First-principles data

| crystal | symmetry | theory | D(E) averaged from about 0.2 eV below to about 0.2 eV above E_F [states/eV per atom] | ⟨v_F⟩ [10⁵ m/s] |
|---|---|---|---|---|
| Nb2CN | P4/mmm | WC | 0.430 | 7.962 |